Simulation summary

| compound | symmetry | theory | result |
|---|---|---|---|
| MnP-type ZrTe | Pnma | DFT (r2SCAN) | average net Bader charge per Zr atom 1.22 e; average net Bader charge per Te atom -1.22 e |
| Co2MnGe | P4/mmm | DFT (r2SCAN) | average net Bader charge per Co atom -0.28 e; average net Bader charge per Mn atom 0.57 e; average net Bader charge per Ge atom -0.02 e |
| Rb6RuF12 | R-3 | DFT (r2SCAN) | average net Bader charge per Rb atom 0.91 e; average net Bader charge per Ru atom 2.54 e; average net Bader charge per F atom -0.67 e |
| Mg8PdPt2 | Immm | DFT (r2SCAN) | average net Bader charge per Mg atom 1.48 e; average net Bader charge per Pd atom -3.89 e; average net Bader charge per Pt atom -3.99 e |
| InSnSbSe | R3m | r2SCAN+rVV10 | average net Bader charge per In atom 0.66 e; average net Bader charge per Sn atom 0.68 e; average net Bader charge per Sb atom -0.48 e; average net Bader charge per Se atom -0.86 e |
| Ba3Zn3(TeO6)(PO4)2 | P321 | DFT (r2SCAN) | average net Bader charge per Ba atom 1.67 e; average net Bader charge per Zn atom 1.36 e; average net Bader charge per P atom 3.86 e; average net Bader charge per Te atom 3.43 e; average net Bader charge per O atom -1.45 e |
| K4Pu3TiSe8 | R-3m | r2SCAN+rVV10 | average net Bader charge per K atom 0.79 e; average net Bader charge per Pu atom 1.72 e; average net Bader charge per Ti atom 1.65 e; average net Bader charge per Se atom -1.25 e |
| double perovskite Sr2MgMoO6 | P21/c | DFT (r2SCAN) | average net Bader charge per Sr atom 1.64 e; average net Bader charge per Mg atom 1.76 e; average net Bader charge per Mo atom 2.87 e; average net Bader charge per O atom -1.32 e |
| Y6Ga2S | P21/c | DFT (r2SCAN) | average net Bader charge per Y atom 1.15 e; average net Bader charge per Ga atom -2.56 e; average net Bader charge per S atom -1.76 e |
| MnMo2Se4S2 | Cc | r2SCAN+rVV10 | average net Bader charge per Mn atom 1.22 e; average net Bader charge per Mo atom 1.06 e; average net Bader charge per Se atom -0.52 e; average net Bader charge per S atom -0.62 e |
| ZrWFe4 | F-43m | DFT (r2SCAN) | average net Bader charge per Zr atom 1.52 e; average net Bader charge per W atom -0.24 e; average net Bader charge per Fe atom -0.32 e |
| C10H15LiO2S | P-1 | r2SCAN+rVV10 | average net Bader charge per Li atom 0.89 e; average net Bader charge per H atom 0.03 e; average net Bader charge per C atom 0.08 e; average net Bader charge per O atom -1.15 e; average net Bader charge per S atom 0.13 e |
| FeAgZn6 | P4/mmm | DFT (r2SCAN) | average net Bader charge per Fe atom 0.10 e; average net Bader charge per Ag atom -0.35 e; average net Bader charge per Zn atom 0.04 e |
| Y2CoGe3 | Cm | DFT (r2SCAN) | average net Bader charge per Y atom 1.59 e; average net Bader charge per Co atom -0.67 e; average net Bader charge per Ge atom -0.84 e |
| La4Hf3O12 | P-1 | DFT (r2SCAN) | average net Bader charge per La atom 2.14 e; average net Bader charge per Hf atom 2.69 e; average net Bader charge per O atom -1.39 e |
| KTlNiF6 | P-31c | r2SCAN+U | average net Bader charge per K atom 0.92 e; average net Bader charge per Tl atom 1.92 e; average net Bader charge per Ni atom 1.49 e; average net Bader charge per F atom -0.72 e |